Formula	System	Method	Ground-state q_Bader(Sb) [e]
beta-Ga2O3	antimony-for-gallium substitution, charge 0, on the Ga site with 6 O at 1.94 to 2.07 Å, atom: Sb with 6 O at 2.12 to 2.37 Å, part of the defect	r²SCAN	2.07